Simulation summary

formula; symmetry; system; theory; remark; result
CdTe; -; substitutional Sn on the Cd site; r2SCAN+rVV10 with HSE06 band edges; -; "zero-phonon line for hole capture in charge state 0 0.98 eV; relaxation energy for hole capture in charge state 0 0.28 eV; average phonon energy for hole capture in charge state 0 14 meV; lower bound to the Huang-Rhys S factor for hole capture at a centre in charge state 0 19.5; classical nonradiative hole-trapping barrier (defect charge 0 before capture) 0.45 eV; luminescence band width at 300 K for capture of a hole by the defect with charge 0 0.29 eV"
ordered Ga0.875Al0.125As; F-43m, #216; substitutional Ta on the Al site, ordered alloy; HSE06; -; "zero-phonon energy for electron capture at a centre of charge +1 0.86 eV; reorganization energy for electron capture by the q = +1 defect 0.09 eV; E_em (radiative e⁻ capture, initial charge +1) 0.78 eV; emission linewidth at 300 K for electron capture by the +1 charge state 0.16 eV"
Al8SbAs7; F-43m; interstitial Ti, an ordered alloy; r2SCAN with HSE06 band edges; a lower state may be missing; "zero-phonon energy for electron capture at a centre of charge +2 1.09 eV; reorganization energy for electron capture by the q = +2 defect 0.11 eV; emission linewidth at 300 K for electron capture by the +2 charge state 0.18 eV"
rhombohedral AlLaO3; -; substitutional Ta on the Al site; HSE06; -; "zero-phonon line for hole capture in charge state +1 4.66 eV; relaxation energy for hole capture in charge state +1 1.06 eV; average phonon energy for hole capture in charge state +1 79 meV; lower bound to the Huang-Rhys S factor for hole capture at a centre in charge state +1 13.4; classical nonradiative hole-trapping barrier (defect charge +1 before capture) 3.06 eV; peak emission energy E_em for hole capture at charge +1 (if radiative) 3.60 eV"
hawleyite (CdS); -; substitutional Re on the Cd site; DD-RSH-CAM; -; "zero-phonon energy for electron capture at a centre of charge +2 1.39 eV; reorganization energy for electron capture by the q = +2 defect 0.35 eV; mean energy of the phonons coupled to electron capture by a center of charge +2 33 meV; Huang–Rhys factor (lower bound) for electron capture in the +2 charge state 10.5; classical CC-diagram barrier to nonradiative electron trapping by a defect of charge +2 0.78 eV; E_em (radiative e⁻ capture, initial charge +2) 1.04 eV"
zinc blende BP; F-43m, #216; substitutional Ir on the B site; r2SCAN with HSE06 band edges; -; zero-phonon energy for electron capture at a centre of charge +1 0.99 eV
luzonite Ga3AlAs4; P-43m; Au on Ga's site, an ordered alloy; DD-RSH-CAM; -; "zero-phonon energy for electron capture at a centre of charge -1 1.06 eV; reorganization energy for electron capture by the q = -1 defect 0.18 eV; mean energy of the phonons coupled to electron capture by a center of charge -1 24 meV; Huang–Rhys factor (lower bound) for electron capture in the -1 charge state 7.5; classical CC-diagram barrier to nonradiative electron trapping by a defect of charge -1 1.09 eV; E_em (radiative e⁻ capture, initial charge -1) 0.88 eV"
wurtzite CdSe; P6_3mc, #186; substitutional Pt on the Cd site; DD-RSH-CAM; -; "zero-phonon energy for electron capture at a centre of charge +1 1.39 eV; reorganization energy for electron capture by the q = +1 defect 0.34 eV; mean energy of the phonons coupled to electron capture by a center of charge +1 18 meV; Huang–Rhys factor (lower bound) for electron capture in the +1 charge state 18.8; classical CC-diagram barrier to nonradiative electron trapping by a defect of charge +1 0.82 eV; E_em (radiative e⁻ capture, initial charge +1) 1.05 eV"